First-principles data

AcMg2VN4 (space group Pmn21)
functional: r²SCAN
hole mass along the a-axis: 0.71 mₑ
mh* (∥ b): 3.2 mₑ
hole effective mass along the c axis: 7.7 mₑ

Ag2CdI4 (space group I-42m)
functional: r²SCAN+rVV10
hole eff. mass (ab plane): 0.96 mₑ
hole effective mass along the c axis: 1.2 mₑ

LaGdO2Te (space group I4mm)
functional: r²SCAN
hole eff. mass (ab plane): 0.43 mₑ
hole effective mass along the c axis: 3.3 mₑ

LaAuOTe (space group P4/nmm)
functional: r²SCAN
hole eff. mass (ab plane): 0.35 mₑ
hole effective mass along the c axis: 1.3 mₑ

NaSmS2 (space group R-3m)
functional: r²SCAN
hole eff. mass (ab plane): 1.5 mₑ
hole effective mass along the c axis: 1.1 mₑ

GaI (space group I4/mmm)
functional: r²SCAN+rVV10
hole eff. mass (ab plane): 0.30 mₑ
hole effective mass along the c axis: 0.65 mₑ

AgTeOF3 (space group P42/n)
functional: r²SCAN
hole eff. mass (ab plane): 22 mₑ
hole effective mass along the c axis: 0.75 mₑ

HfZrSi2O8 (space group I-4m2)
functional: r²SCAN
hole eff. mass (ab plane): 1.9 mₑ
hole effective mass along the c axis: 6.1 mₑ